Computed values

Within transition-state theory on HSE06-D3(BJ)//r2SCAN+rVV10, the reaction SiH2Cl2(g) → SiH2Cl* + Cl* (dissociative adsorption; the two halves go to the two atoms of one dimer) at whichever two nearby dimer atoms give the lowest path (bare Si and bare Si) on clean Si(001)-2×1 (2.36 nm² cell) (remark: r2SCAN+rVV10 missed its lab check on barriers) is found to have a log10 of the rate constant in s⁻¹ from the adsorbed state at 800 °C of 11.7 and a log10 of the rate constant in s⁻¹ from the adsorbed state at 1000 °C of 11.7.
A Hf atom (bonded to 4 O, and to O of the surface) of intact adsorbed Hf(OMe)4 on O-terminated TiN(111) (1 ML of O on the sites of the next N layer, with H on one third of the O atoms) (coverage 1.08 per nm²) was studied in r2SCAN ΔSCF on r2SCAN+rVV10 geometries (remark: not checked against measurements; an idealized termination; the hole is probably overscreened in this small cell; less sure for a transition metal in a compound), where its core-level Hf 4f7/2 binding-energy shift (relative to Hf bonded to 4 O in gaseous Hf(OMe)4, after adding the adsorbate-free surface's work function) equals -1.04 eV and its final-state (screening) part of the Hf 4f7/2 shift (relative to Hf bonded to 4 O in gaseous Hf(OMe)4, after adding the adsorbate-free surface's work function) equals -1.96 eV.
Within HSE06 on r2SCAN+rVV10 geometries, a free-standing (100) film of 6 cation layers cut from monoclinic (P21/c) ZrO2 (with 1 HCl taken up on each face per 28 Å² cell) (remark: not checked against measurements) is found to have a surface energy (mean of both faces, relative to the crystal and free HCl at 0 K) of 0.60 J m-2, an energy above the monoclinic bulk (space group P21/c), with HCl referenced to the free molecule at 0 K of 172.5 meV per cation and a ΔE per adsorbed HCl with respect to the clean film (negative when adsorption is favored) of -1.773 eV.
the isolated neutral C–Co diatomic system (lowest electronic state found, head-on collision, by centre-of-mass energy) was studied in scalar-relativistic r2SCAN (remark: not checked against measurements; r2SCAN's free Co atom has a configuration that isn't the lowest in CCSD(T)), where its distance of closest approach r$_0$ at E = 1 eV equals 1.168 Å, its distance of closest approach r$_0$ at E = 3 eV equals 1.122 Å, its distance of closest approach r$_0$ at E = 10 eV equals 1.017 Å, its distance of closest approach r$_0$ at E = 30 eV equals 0.869 Å, its distance of closest approach r$_0$ at E = 100 eV equals 0.686 Å and its distance of closest approach r$_0$ at E = 300 eV equals 0.521 Å.